Simulation summary

| Crystal | Symmetry | Case | Theory | Remark | Result |
|---|---|---|---|---|---|
| Hf3TiP4(11-20) | P3m1 | 5.4 Å slab | r2SCAN | - | electronic density of states near the Fermi level (within about 0.2 eV) 0.416 states/eV per atom |
| Ti3SnC | Cmcm | neutral C vacancy, 30-atom cell | r2SCAN | - | electronic density of states near the Fermi level (within about 0.4 eV) 0.743 states/eV per atom |
| rock-salt TaC | Fm-3m | Pt substituting for Ta, 1 in 16 | LDA | doubtful: it includes the strain energy of another functional's geometry | substitution energy E_sub 5.60 eV |
| Mg2Ir2Si | P4/mbm | - | PBEsol | - | mean atomic volume 16.2 A^3/atom |